| compound | space group | case | method | result |
|---|---|---|---|---|
| ScMnCl5 | C2/c | spins up-down-up-down | DFT (r2SCAN) | maximum local spin moment 4.272 μ_B; energy difference ΔE with respect to the FM-initialised solution -1.810 meV per Mn atom |
| Al₂S₃ | Imm2, No. 44 | - | WC | average electron effective mass 0.42 m₀ |